According to rev-vdW-DF2, Ru(chd)(CO)2 adsorbed on Ru(10-11) (chd: 1,3-cyclohexadiene) (remark: some starts fell apart, so it may be short-lived) has a shortest Ru-Ru bond length at the adsorbate/surface interface of 2.65 Å, a closest C(ads)–Ru(surf) contact of 2.03 Å, a closest O(ads)–Ru(surf) contact of 2.19 Å, a length of the longest Ru-C bond within the adsorbed species of 2.29 Å, a longest C–C bond in the adsorbed species of 1.54 Å and a length of the longest C-O bond within the adsorbed species of 1.31 Å.